* BiAsSe (space group C2/m), at 1 GPa: rVV10 lowest optical phonon frequency at Γ (imaginary shown as negative) -41.99 cm-1
* Ba3HfTi2P6 (space group C2/m): r2SCAN average DOS within approximately ±0.4 eV of the Fermi level 0.231 states/eV per atom, maximum phonon frequency at Γ (simulation cell) 323.5 cm-1, alloy formation enthalpy from the R3̄m parent compounds BaTiP₂ and BaHfP₂ 7.910 meV atom⁻¹
* SnMoS₄ (space group Amm2): optB88-vdW formation energy from the elements -0.5 eV/atom
* SnSi4C5 (space group I-4): PBEsol orientationally averaged effective hole mass (harmonic average) 0.477 m_0, Voigt–Reuss–Hill shear modulus 159.9 GPa, aggregate Young's modulus Y (VRH) 379.6 GPa, second-order elastic constant C11 382.3 GPa, second-order elastic constant C12 93.12 GPa
* Sc₃Rh₂Zn (space group P4/mmm): PBEsol second-order elastic constant C33 162.5 GPa, second-order elastic constant C44 60.56 GPa, VRH Poisson's ratio 0.306, speed of sound (longitudinal, polycrystalline) 5.337 km/s, transverse sound velocity vt of the polycrystalline aggregate 2.822 km/s, elastic Debye temperature θD 366.8 K
* LiLa₂AuO₂Te₂ (space group P4̄m2): r2SCAN lattice parameter a 4.239 Å, length of lattice vector c 9.694 Å, density 7.329 g cm⁻³, mean distance to the closest neighbouring atom 2.608 Å
* MoNiCuAl (space group F4̄3m): PBEsol calculated energy band gap 0.0 eV
* Ti₄BN₃ (space group Pm3̄m), fixed Zr₄BN₃ cell: r2SCAN mean distance to the closest neighbouring atom 2.328 Å, average Ti-site bond length (6 nearest neighbors) 2.328 Å
* GaN (space group R3m): PET-OMAD-S (machine-learned potential) mean κ_lat (T = 300 K) 145.4 W/m-K, in-plane (⊥ c) lattice thermal conductivity at 300 K 157.1 W/m-K, average κL at 300 K (isotopically pure) 185.0 W/m-K; vs measured: GaN (P63mc): thermal conductivity 2 W/(cm K), or 200 W/(m K) (single crystal, 1e+18 carriers per cm³, in the basal plane, 298 K, n-type, laser flash); GaN (phase not stated): thermal conductivity 2.1 W/(cm K) (298 K, high-quality single crystal)
* RbYTe2 (space group R3m): PBEsol static dielectric constant 13
* AgMgInS₃ (space group Cm): HISS+SOC V/N 24 Å³ per atom
* Ba₄Sn₃GeO₁₂ (space group P1): MACE-MPA-0 (machine-learned potential) elastic Debye temperature θD 280.9 K
* ScGaAl₂N₄ (space group P3m1), uniaxial [0001] strain of +1%, laterally clamped: PBEsol ΔE vs. the undeformed cell 1.076 meV atom⁻¹, uniaxial stress σ (positive in tension) 2.973 GPa
* CeAu₂Si₂ (space group I4/mmm): r2SCAN magnetic moment 0.2 μB per atom
* TiIrAgCu (space group F-43m): HSE06 V/N 15 Å³ per atom
* Sr2Cu2HfSe5 (space group C2/m): PBEsol formation energy from the elements -1.3 eV/atom
* TiVS₄ (space group P2/m): r2SCAN+D3(BJ) formation energy from the elements -1.3 eV/atom
* PbZn3SSe3 (space group Cm): r2SCAN50+SOC V/N 24 Å³ per atom
* In₃GaP₃As (space group Cm), +2.4% (001) biaxial strain: PBEsol ΔE vs. the undeformed cell 9.533 meV atom⁻¹, average in-plane normal stress (+ tensile, − compressive) 2.520 GPa
* AgCuBi (space group I4mm), fixed AgCuIn cell: PBEsol mean distance to the closest neighbouring atom 2.682 Å, average Bi-site bond length (14 nearest neighbors) 2.992 Å
* MoAu₂Cu (space group P4mm): PBEsol second-order elastic constant C33 226.8 GPa, second-order elastic constant C44 58.42 GPa, isotropically averaged Drude plasma energy 5.383 eV, unscreened plasma energy in the basal plane 6.033 eV, Drude plasma energy ħω_p along the c axis 3.762 eV, direction-averaged ρλ 10.31 10⁻¹⁶ Ω m²
* PdPt₅Ag₂ (space group Immm), uniaxial strain ε = +1.6% along [001]: EAM (force field) (remark: without LO-TO splitting) highest Γ-point phonon frequency 220 cm-1
* Cs₂Sb₂SSe₃ (space group P1): LAK V/N 41 Å³ per atom
* CaHe2SnF6 (space group Fm-3m): PET-MAD-S 1.6 (machine-learned potential) bulk elastic modulus 55 GPa
* MgZn₃Se₄ (space group P3m1): PBEsol bulk elastic modulus 60 GPa
* Sr₂ZnGa₃ (space group Cm): LDA average DOS within approximately ±0.2 eV of the Fermi level 0.380 states/eV per atom
* ZrTaC₂ (space group P4mm): BEEF-vdW V/N 12 Å³ per atom
* MgAlIn₂ (space group I4̄m2): HSE06 V/N 22 Å³ per atom
* tetragonal SiS₂ (space group I4̄2d), uniaxial [110] strain of +2.25%, laterally clamped: AM05 calculated energy band gap 3.2 eV
* ScInAl₂N₄ (space group P4̄m2), +2.4% (100) biaxial strain: HSE06 calculated energy band gap 2.7 eV
* AuAgSn (space group F-43m): HSE06 average DOS within approximately ±0.2 eV of the Fermi level 0.308 states/eV per atom, Fermi velocity averaged over the Fermi surface 13.41 10⁵ m/s
* Rb₂NaLiS₂ (space group P4̄m2): G0W0+BSE index of refraction at 589 nm (excitons included) 1.982